DFT results

| Compound | Space group | Case | Functional | Remark | Result |
|---|---|---|---|---|---|
| CoAg6Al | P4/mmm | - | PET-OMat-S (machine-learned potential) | not the ground state | cell volume per atom 16.7 Å³ per atom |
| Ti3TaAl2C2 | P-3m1 | - | PET-MAD-S 1.6 (machine-learned potential) | - | lowest optical phonon frequency at Γ (imaginary shown as negative) 49.41 cm^-1 |
| AuCl3 (auric chloride) | P2_1/c | (001) plane strained biaxially by +1%, remaining dimensions unchanged | mTASK | - | computed direct band gap 2.188 eV |
| Ta2CrGe3C6 | P3m1 | - | PBEsol | - | net magnetization 0.13 μB per atom |